Formula; Case; Theory; Remark; Result
H abstraction from H2O* to give OH* and H* on Mo(110) bearing 1.7 PhEt per nm²; 1.75 nm² cell, PhEt: ethylbenzene; r2SCAN+rVV10//rev-vdW-DF2; "the same calculation in rev-vdW-DF2 missed its lab check on clean surfaces' barriers; the search may have missed a lower arrangement of the layer"; "ETS − EIS, with the adsorbed reactant as initial state 0.48 eV; reverse reaction barrier with respect to separately adsorbed products 2.00 eV"
Si(100)-(2×1):Br with one Br on each dimer atom; "etch step (*Si)2SiBr2 + Br(g) → (*Si)SiBr3 + *Si• (Br• breaking the Si-Si back bond; once the site has reacted with 1 Br2), 1.18 nm^2 surface supercell"; RPBE//r2SCAN+rVV10; "r2SCAN+rVV10 missed its lab check on barriers; includes the strain of a crowded layer; its electronic state is in doubt; one ligand starts as a bridge to another atom; semilocal DFT tends to lower or remove radicals' barriers"; overall energy barrier (largest energy rise from any state to any later state) 1.01 eV